First-principles data

formula	symmetry	system	theory	theoretical bandgap [eV]	measured
InGa3O6	R3	+2.4% biaxial strain in the (0001) plane, other dimensions held	DFT-PBEsol	1.63	(In0.25Ga0.75)2O3 (alloy): band gap 4.55 eV (film)